According to r2SCAN meta-GGA, BYF (C2/m, no. 12) (300 K) has a lattice contribution to the thermal conductivity of 2.8 W/mK, a lattice contribution to thermal conductivity in the isotopically pure limit of 2.8 W/mK, a lattice thermal conductivity of a polycrystal with 100 nm grains of 2.4 W/mK, a phonon thermal diffusivity of 1.1 mm²/s, an isochoric heat capacity Cv of 2.59 MJ/(m³ K) and a heat-capacity-weighted mean anharmonic linewidth relative to frequency (%) of 3.5. Measurements on BaY2F8 (C2/m) find a thermal conductivity of 3.5 W/(m K) (monoclinic, 300 K).